Computed values

According to DFT-r2SCAN, Ga$_{12}$HfY$_{3}$ (P4/mmm) has an electronic density of states N(E$_{F}$) with SO coupling of 0.36 per eV per atom.
At the DFT-r2SCAN level, LaMgAuSn (F-43m) shows an electronic density of states N(E$_{F}$) with SO coupling of 0.16 per eV per atom.
According to DFT-r2SCAN, OsTiLi$_{2}$O$_{6}$ (R3) has an electronic density of states N(E$_{F}$) with SO coupling of 0.31 per eV per atom and a cohesive energy including spin-orbit coupling of 5.40 eV per atom.
According to r2SCAN+rVV10, Y5SiTe5 (C2/m) has an electronic density of states N(E$_{F}$) with SO coupling of 0.22 per eV per atom.
According to DFT-r2SCAN, Au$_{7}$Cu$_{2}$Pd$_{2}$ (Immm) has an electronic density of states N(E$_{F}$) with SO coupling of 0.32 per eV per atom.
At the DFT-r2SCAN level, Y2PdPt3Ga4 (P-4m2) shows an electronic density of states N(E$_{F}$) with SO coupling of 0.50 per eV per atom.
According to DFT-r2SCAN, Au$_{2}$PtBa$_{2}$ (C2/m) has an electronic density of states N(E$_{F}$) with SO coupling of 0.41 per eV per atom.
At the DFT-r2SCAN level, Sn$_{2}$Pd$_{4}$YLa (R$\bar{3}$m) shows an electronic density of states N(E$_{F}$) with SO coupling of 0.55 per eV per atom.
At the DFT-r2SCAN level, TaCoAs (Pnma) shows an electronic density of states N(E$_{F}$) with SO coupling of 0.40 per eV per atom.
At the DFT-r2SCAN level, FeCoRhPt (I-4m2) shows an electronic density of states N(E$_{F}$) with SO coupling of 0.57 per eV per atom and a cohesive energy including spin-orbit coupling of 5.08 eV per atom.
At the DFT-r2SCAN level, GaAu$_{6}$Cu$_{5}$ (Immm) shows an electronic density of states N(E$_{F}$) with SO coupling of 0.30 per eV per atom.
According to DFT-r2SCAN, Pt$_{12}$MnCr$_{3}$ (P4/mmm) has an electronic density of states N(E$_{F}$) with SO coupling of 1.05 per eV per atom and a cohesive energy including spin-orbit coupling of 5.08 eV per atom.